DFT results

crystal & symmetry & system & method & electronic density of states near the Fermi level (within about 0.4 eV) [states/eV per atom] \\
\hline
hexagonal intermetallic ScCuIn & P6$_3$/mmc, No. 194 & Y substitutional on Sc, 1 in every 12 substituted & r2SCAN+SOC & 0.637 \\
tetragonal CaLa$_2$CBi & P4/mmm, No. 123 & B substitutional on C, 16.7% B-doped & DFT (PBEsol) & 0.590 \\
tetragonal intermetallic TiTaMo$_2$ & P4mm, No. 99 & - & HSE06 hybrid DFT & 0.813 \\
trigonal hafnium zirconium tantalum sulfide HfZrTaS$_6$ & P312, No. 149 & neutral S vacancy defect, 27 atoms per supercell & r2SCAN+D3(BJ) & 0.407 \\